DFT results

Crystal & Case & Theory & Remark & Change in the same atom's Si 2p binding energy on introducing the defect [eV] \\
\hline
nitrided SiO2 on the polar faces of 4H-SiC & Si atom (bonded to 1 H at 1.46 Å, 2 O at 1.62 to 1.65 Å and 1 N at 1.72 Å; bonded to the added H; 1.8 Å into the amorphous SiO2 from the interface at the Si face (0001) of 4H-SiC) at an O vacancy with added 2 H (charge 0; 1.3 Å into the amorphous SiO2 from the interface at the Si face (0001) of 4H-SiC) in a stack & HSE06 ΔSCF & atoms' shifts narrowly missed their lab check; one small model of the interface; the frozen core made Si's shifts 12% too large in test molecules & -0.58 \\